First-principles data

Task: estimate the r2SCAN+rVV10 result for a tetragonal FeNi (001)/tetragonal Pd₄Se (001) junction.
Answer: interfacial work of separation 4.20 J m-2, minimum interfacial distance 2.45 Å and contact potential difference (CPD) 0.05 eV

Q: What does r2SCAN+rVV10 with HSE06 band edges give for zircon-type HfSiO₄ (100) with an Ag (111) overlayer?
A: The n-SBH is 2.48 eV.

Q: What does r2SCAN+rVV10 give for a rock-salt NbN (100)/hexagonal Ti₂InN (0001) junction?
A: The interfacial work of separation is 3.54 J m-2, the minimum interfacial distance is 2.06 Å and the contact potential difference (CPD) is -1.68 eV.

Task: estimate the r2SCAN+rVV10 result for a tetragonal TiAl₃ (101)/cubic Rb₂SnCl₆ (111) junction (remark: this method failed a lab check: work of separation).
Answer: interfacial work of separation 1.37 J m-2